First-principles data

HCOO adsorbed on Ir(111) already carrying 7.8 CO adsorbates per square nanometre, slab cell with a surface area of 1.03 nm² by RPBE//rev-vdW-DF2 (remark: the same calculation in rev-vdW-DF2 missed its lab check on clean surfaces) → formation energy (against H2O(g), CH4(g) and H2(g)) 2.71 eV, change in adsorption energy from the clean surface (positive if weaker) 0.68 eV
CHOH(a) → HCO(a) + H(a) on HfN(100)-Hf/N by harmonic transition-state theory on r2SCAN+rVV10//rev-vdW-DF2 (remark: the same calculation in rev-vdW-DF2 missed its lab check on barriers) → log10 of the forward rate constant in s⁻¹ (200 °C) 7.1, log10 of the forward rate constant in s⁻¹ (300 °C) 8.0, log10 of the forward rate constant in s⁻¹ (400 °C) 8.6, log10 of the backward rate constant in s⁻¹ (300 °C, per site at unit coverages) -6.3
a-In–Ga–Zn–O with cation ratio In:Ga:Zn = 1:1:4, O atom (bonded to 1 In, 1 Ga and 2 Zn; 2.79 Å from the defect) at interstitial H (charge +1; as a hydroxyl; nearest metals Zn at 2.4 Å, Zn at 2.4 Å, Zn at 2.4 Å, Zn at 2.6 Å and In at 2.7 Å) by DFT-r2SCAN (remark: such values missed their lab check; a learned potential made the glass; includes a lasting rearrangement of the glass) → quadrupole coupling C_Q of ¹⁷O -3.44 MHz, field-gradient asymmetry η 0.64
amorphous In-Ga-Zn oxide (In:Ga:Zn = 2:1:3), O atom (bonded to 1 In and 3 Zn; to 1 In and 2 Zn without the defect; 2.96 Å from the defect) at interstitial H (charge -1; as a hydroxyl; nearest metals Zn at 2.3 Å, Zn at 2.3 Å, Zn at 2.5 Å, Zn at 2.6 Å and Zn at 2.8 Å) by HSE06 on r2SCAN geometries (remark: such values missed their lab check; a learned potential made the glass; metals trap two of the electrons, and in HSE06 such forms are almost never as stable as charge +1; includes a lasting rearrangement of the glass) → quadrupole coupling C_Q of ¹⁷O 2.52 MHz
B2Ti in P6/mmm, In diffusing by the vacancy mechanism, replacing titanium, with a titanium-site vacancy as its partner by PBEsol on r2SCAN geometries (remark: not checked against measurements; activation energies built on it missed their lab check) → migration barrier (within the (001) plane) 5.79 eV, upper bound on the migration barrier (in all three dimensions) 8.86 eV, top of the highest hop in which the guest moves (above the lowest guest-vacancy pair) 1.29 eV
Al on Ga's site near the interface of amorphous SiO2 on β-Ga2O3(-201), site 2.5 Å deep in the β-Ga2O3 layer from interface 1 by TASK (remark: one site in one model; a metastable level in HSE06; includes a wider rearrangement of the stack; involves a charge at which the stack's own anions bond to each other; the same calculation in HSE06 missed its lab check) → transition level above valence band of β-Ga2O3 (+2/+1) 0.01 eV
reaction Si3H8* → SiH3SiHSiH3* + H* on Ni/Si-terminated NiSi(111) with 1.9 dmap (1-dimethylamino-2-propoxide) per nm² preadsorbed, 1.54 nm² cell, dmap: 1-dimethylamino-2-propoxide by optB88-vdW//rev-vdW-DF2 (remark: the same calculation in rev-vdW-DF2 missed its lab check on clean surfaces' barriers; an adsorbed state may be short-lived; it may split as it lands; the layer has a lower arrangement that the search missed) → activation barrier from the adsorbed reactant 0.33 eV
amorphous In-Zn-O with In:Zn = 1:3, O atom (bonded to 1 In and 3 Zn; 3.14 Å from the defect) at an O vacancy with one H 2.4 Å away (charge -1; as H on metal; the missing O was bonded to 1 In and 3 Zn; the metals nearest to the vacant site are In at 1.7 Å, Zn at 1.8 Å, Zn at 2.0 Å, Zn at 2.3 Å and In at 3.3 Å) by DFT-r2SCAN (remark: such values missed their lab check; a learned potential made the glass; it may ionize in a larger cell; metals trap two of the electrons, and in HSE06 such forms are almost never as stable as charge +1) → quadrupole coupling C_Q of ¹⁷O -2.28 MHz, field-gradient asymmetry η 0.66
a Ge vacancy near the interface of SiO2 on Si0.75Ge0.25(110) strained to Si, 2.6 Å into the Si0.75Ge0.25 from interface 2, at a site bonded to 4 Si by HISS (remark: one site in one model; one charge is only metastable; the same calculation in HSE06 missed its lab check) → transition level above valence band of Si0.75Ge0.25 (-1/-2) 1.24 eV
lone Sb ad-atom on Ni(111) by transition-state theory on RPBE (remark: the same calculation in r2SCAN+rVV10 missed its lab check on barriers; only a scale, as the barrier is under 3 kT) → rate per path of hopping in the easiest direction (25 °C) 9.5e+10 s⁻¹, rate per path of hopping in the easiest direction (100 °C) 1.7e+11 s⁻¹, rate per path of hopping in the easiest direction (250 °C) 3.2e+11 s⁻¹, rate per path of hopping in the easiest direction (400 °C) 4.5e+11 s⁻¹
clean wurtzite ZnO(10-10), C atom (in C3H9Si; bonded to 3 H and Si; C-Si 1.88 Å) of reacted SiMe3Cl (split into C3H9Si (on O) and Cl (on Zn)), coverage = 0.75/nm2 by PBEsol ΔSCF on r2SCAN+rVV10 geometries (remark: not checked against measurements; other products may be lower) → core-level C 1s binding-energy shift (relative to C bonded to 3 H and Si in gaseous SiMe3Cl) -0.85 eV
In2O3(111) (bixbyite, hydroxylated, bridging OH: 3.4 nm⁻²), C atom (in C12H33HfN4; bonded to 3 H and C; one of 4 alike) of reacted Hf(NEtMe)4 (turned into C12H33HfN4 (with H from the slab, on O)), coverage = 0.56/nm2 by HSE06 ΔSCF on r2SCAN+rVV10 geometries (remark: its lab check passed, but had no case like this; other products may be lower) → core-level C 1s binding energy (from the vacuum level of the adsorbate-free surface, calibrated to one measured line) 289.45 eV
SiHF3 adsorbed on Co/Si-terminated CoSi2(110) by detailed balance with unit sticking on rev-vdW-DF2 (remark: this method missed its lab check on binding energies) → log10 of the desorption rate constant in s⁻¹ (200 °C) 13.3, log10 of the desorption rate constant in s⁻¹ (300 °C) 13.5, log10 of the desorption rate constant in s⁻¹ (400 °C) 13.6
bare Ag(111), ordered monolayer of the alkyne C12H5F17 (R-C≡CH → RCC* + ½ H2, R = 1H,1H,2H,2H-perfluorodecyl), 3.47 molecules per nm², 1 per cell by r2SCAN+rVV10 on rev-vdW-DF2 geometries (remark: this kind of calculation missed its lab check; such changes were mostly too negative) → change in work function on coating 0.43 eV
wurtzite GaN in P63mc, Mn on Ga's site next to Sc on Ga's site, charge +1, spin 3/2, about Cs symmetry, nucleus: Sc with 4 N at 2.04 to 2.12 Å, part of the defect, 3.16 Å from the atom with the most spin by DFT-HSE06 → net spin on the atom (in its Voronoi cell) 0.005 electrons, net s spin on the atom (in its PAW sphere) 0.001 electrons, net d spin on the atom (in its PAW sphere) 0.007 electrons
the reaction OH* → H* + O* on Si-terminated Mo3Si(110) precovered with 17.7 O per nm², 1.35 nm² cell by optB88-vdW//rev-vdW-DF2 (remark: the same calculation in rev-vdW-DF2 missed its lab check on clean surfaces' barriers; the surface itself rearranges; the layer rearranges into a lower form than its reference; the layer has a lower arrangement that the search missed; the barrier may be too high, as the path starts above the reactants' lowest state; counts from the reactant's rearranged layer; the top may be too high, as its layer is in a higher form than the reactant's; may include a further rebuilding of the surface) → activation barrier from the adsorbed reactant 2.83 eV